First-principles data

According to r2SCAN ΔSCF on r2SCAN+rVV10 geometries, a Hf atom (bonded to 4 Cl and H) of intact adsorbed HfCl4 on Ge(100)-(2×1) with two H atoms per dimer, one at each end (coverage = 0.78/nm2) (remark: not checked against measurements; less sure for a transition metal in a compound) has a Hf 4f7/2 XPS shift due to initial-state effects, relative to Hf with 4 bonded Cl neighbors in HfCl₄ vapor of -0.34 eV.

At the r2SCAN ΔSCF on r2SCAN+rVV10 geometries level, a surface Hf atom (bonded to 3 O and 4 F, and to Cl of the adsorbate; 2.1 Å below the adsorbate-free surface's top heavy atom) beside intact adsorbed AlMe2Cl on surface-fluorinated (1̄11)-oriented monoclinic HfO₂ (fluorine areal density 18.3 nm⁻²) (coverage = 0.76/nm2) (remark: its lab check passed, but had no case like this; the surface is metastable, as it has a lower form; a bond of the surface opens; less sure for a transition metal in a compound) shows a Hf 4f7/2 BE shift from the substrate line (initial-state part only) of 0.86 eV.